Q: What does r2SCAN+rVV10 give for a Ru atom (bonded to 7 C, and to Mo of the surface) of intact adsorbed tricarbonyl(2,3-dimethylbutadiene)ruthenium on bare Mo(110) (coverage 0.89 per nm²) (remark: at best metastable, as a reacted form is lower)?
A: The shortest Ru–C bond length is 1.99 angstrom, the distance from Ru to its farthest bonded C neighbor is 2.23 angstrom, the Ru–Mo bond length to the surface is 2.74 angstrom and the height above the topmost non-hydrogen atom of the adsorbate-free surface is 2.3 angstrom.